Computed values

We ran HSE06 on r2SCAN+rVV10 geometries on a T-phase (P42/nmc) HfO2 (001) film with 8 layers of metal ions and vacuum on both sides (orientation given for a 3.6 × 3.6 × 5.2 Å bulk cell, top and bottom each with 2 × (O exchanged for 2 F) per 25 Å²) (remark: not checked against measurements; it may have no barrier to the lower form; only metastable) and found that its surface energy per unit area (mean of both faces, relative to the crystal and free HF and H2O at 0 K) is -0.76 J/m², its energy with respect to the bulk monoclinic (P21/c) phase and isolated HF and H2O molecules at 0 K is 3.2 meV per cation, its E(products) − E(reactants) per O replaced by 2 F when the clean slab reacts with HF and liberates H2O is -1.663 eV and its shift in bulk-based ionization potential from the bare-slab value (averaged over both surfaces) is 0.50 eV. When an M-phase (P21/c) Hf0.5Zr0.5O2 (010) film with 5 layers of metal ions and vacuum on both sides (Hf and Zr ordered on alternating planes, unpassivated) is calculated with r2SCAN+rVV10 (remark: not checked against measurements), the surface energy per unit area (mean of both faces) is 1.69 J/m², the total energy relative to the bulk m-phase (P21/c) is 561.1 meV per cation and the abs(E_vac(top face) − E_vac(bottom face)) is 0.01 eV.